Calculated properties

Pt substituting for Au (5-fold site) in Sr2Au3Sn4Ge [C222] (1 in 9) was studied in r2SCAN+SOC (remark: doubtful: it includes the strain energy of another functional's geometry), where its substitution energy equals -0.76 eV.
Within EAM (force field), Ti3TaCoAl5 [P4mm] (remark: doubtful: it relaxed to a cell whose proportions differ from the given one's by over 8%; without LO-TO splitting) is found to have a top optical phonon of 290 cm-1.
Cu substituting for Au (5-fold site) in La2IrAu3Ga4 [C222] (1 in 9) was studied in DFT (PBEsol), where its density of states within about 0.4 eV of the Fermi level equals 0.570 states/eV per atom.
CaSn2S3 [I4/mmm] was studied in HSEsol, where its calculated smallest direct gap equals 0.539 eV and its hole mass (harmonic mean over directions) equals 0.098 m_e.
The neutral Sb self-interstitial in Hf$_2$Zr$_3$Sb$_3$ [P6$_3$/mcm] (32-atom supercell) was studied in DFT (r2SCAN), where its density of states within about 0.4 eV of the Fermi level equals 0.642 states/eV per atom.
Within DFT (r2SCAN), Hf4CN [Cmmm] is found to have a density of states within about 0.4 eV of the Fermi level of 0.426 states/eV per atom.
Within DFT (r2SCAN), Ti$_2$TaMo$_6$(010) [C2/m] (film 13.2 angstroms in thickness) is found to have a calculated band gap of 0.00 eV.
HfPdNi(110) [I4mm] (film 6.9 angstroms in thickness) was studied in DFT (PBEsol), where its work function equals 4.36 eV.